DFT results

Task: estimate the transition-state theory on ωB97M-V//r2SCAN+rVV10 result for the etch step (*O)SiF3 + HCl(g) → *OH + SiClF3(g) (HCl breaking the last Si-O back bond; once the site has reacted with 1 HF) on hydroxylated α-quartz SiO₂(0001) with 9.7 geminal silanols per nm² (simulation cell with a 1.44 nm² cross-section parallel to the surface) (remark: r2SCAN+rVV10 missed its lab check on barriers).
Answer: log10 of the rate per empty site in s⁻¹ for gas-phase reactant at 1 Torr crossing the barrier at 25 °C -22.8, log10 of the rate per empty site in s⁻¹ for gas-phase reactant at 1 Torr crossing the barrier at 250 °C -12.1, log10 of the rate per empty site in s⁻¹ for gas-phase reactant at 1 Torr crossing the barrier at 600 °C -6.4, log10 of the unimolecular rate constant in s⁻¹ at 25 °C, adsorbed state to transition state -15.4 and log10 of the unimolecular rate constant in s⁻¹ at 250 °C, adsorbed state to transition state -3.6

Q: What does transition-state theory on HSE06-D3(BJ)//r2SCAN+rVV10 with a CCSD(T) cluster correction give for the reaction SiH2Br2(g) → SiH2Br* + Br* (dissociative adsorption) at two bonded surface atoms (bare Si and bare Si) on (110)-oriented Si with an otherwise H-saturated surface (calculated in a cell of 1.25 square nanometers) (remark: r2SCAN+rVV10 missed its lab check on barriers)?
A: The log10 reaction rate (s⁻¹ per free site, from the gas, 1 Torr, 400 °C) is 3.5, the log10 reaction rate (s⁻¹ per free site, from the gas, 1 Torr, 600 °C) is 2.9, the log10 reaction rate (s⁻¹ per free site, from the gas, 1 Torr, 800 °C) is 2.5, the log10 reaction rate (s⁻¹ per free site, from the gas, 1 Torr, 1000 °C) is 2.3, the common logarithm of the rate coefficient in s⁻¹ for reaction from the adsorbed state at T = 400 °C is 11.8 and the common logarithm of the rate coefficient in s⁻¹ for reaction from the adsorbed state at T = 600 °C is 11.9.

Task: estimate the transition-state theory on HSE06-D3(BJ)//r2SCAN+rVV10 result for the etch step (*Ge)2(*SiH)GeH + HCl(g) → (*Ge)2(*SiH)GeCl + H2(g) (HCl replacing H) on H-terminated Si₀.₅Ge₀.₅(100)-(2×1) surface with one H per dimer atom (simulation cell with a 1.22 nm² cross-section parallel to the surface) (remark: r2SCAN+rVV10 missed its lab check on barriers; one random arrangement of the alloy).
Answer: log10 of the rate per empty site in s⁻¹ for gas-phase reactant at 1 Torr crossing the barrier at 25 °C -13.0, log10 of the rate per empty site in s⁻¹ for gas-phase reactant at 1 Torr crossing the barrier at 250 °C -5.9, log10 of the rate per empty site in s⁻¹ for gas-phase reactant at 1 Torr crossing the barrier at 600 °C -2.0, log10 of the unimolecular rate constant in s⁻¹ at 25 °C, adsorbed state to transition state -7.6 and log10 of the unimolecular rate constant in s⁻¹ at 250 °C, adsorbed state to transition state 1.0